Formula  Case  Method  Remark  Result
theta-aluminum oxide  Mg-Hf pair (Mg_{Al}–Hf_{Al}), charge -1, spin 1/2, on the Al site with 6 O at a mean 1.93 Å and the Al site with 6 O at a mean 1.93 Å, about C1 symmetry, nucleus: O with 3 Al at 1.78 to 1.83 Å, 3.18 Å from the atom with the most spin  PBEsol on HSE06 geometries  -  isotropic ¹⁷O hyperfine coupling a -106 MHz; axial ¹⁷O hyperfine coupling b (A∥ = a + 2b) -8.63 MHz; quadrupole coupling eQVzz/h of ¹⁷O 3.23 MHz; net spin on the atom (in its Voronoi cell) 0.078 electrons
CF2 on the fluorinated (111) surface of bixbyite Y2O3 carrying 9.3 F atoms per nm²  coverage 0.52 per nm², intact  RPBE-D3//r2SCAN+rVV10  not checked against measurements; one of several forms of this termination; at best metastable, as a reacted form is lower in r2SCAN+rVV10  adsorption energy (negative if bound) -1.13 eV
SiO2(101) (α-cristobalite, 4.9 single silanols/nm²)  band of the Si-O stretch of OH bonded to Hf and Si (one mode per cell) at the reacting site after the step O-H* + HfCl4 → O-HfCl3* + HCl, 1.6 nm² cell  rev-vdW-DF2  the product may have lower forms  mean length of the stretching bonds 1.688 Å
transition state in the aqueous oxidation of the Ge-Ge bond of Ge(OH)2-Ge on an edge of a ten-atom cage cut from germanium and capped with H, as on a (100) face (a cluster model of germanium) by H2O2  3 further explicit waters, etchant at 1 mol/L, one-step oxidation; at this point: 2 Ge-O bonds form, Ge-Ge breaks and O-O breaks  B3LYP-D4/C-PCM  -  Ge-Ge distance (bond to the leaving group) 2.540 Å; magnitude of the imaginary frequency 359 cm-1; Ge-O distance (forming bond) 2.046 Å; angle between the forming bond and the bond to the leaving group 71 degrees